Simulation summary

Q: What does PBEsol+DMFT give for ordered Mo0.5W0.5 (P4/nmm, #129) (2 + 2 superlattice)?
A: The maximum long-time d-shell magnetic moment in the paramagnetic phase is 0.039 Bohr magnetons and the max. instantaneous d moment is 1.730 Bohr magnetons.

Task: estimate the DFT (PBEsol) result for Ba1 Mg1 Si2 Sr1 Zn1 (Pm, #6) (2 + 2 superlattice).
Answer: E_form -0.40 eV/atom